Calculated properties

theta-TaN(0001), NH-terminated, with NH filling all sites of the next N layer, reaction N-H* + MoF6 → N-MoF5* + HF, lateral cell area: 0.89 nm² by r2SCAN+rVV10 (remark: its electronic state is in doubt) → final-state (FS) bond length of the new Mo–N bond 1.91 Å